Computed values

L12 ScIr3 [Pm-3m], (221) surface; r2SCAN meta-GGA; surface energy: 2.32 J/m2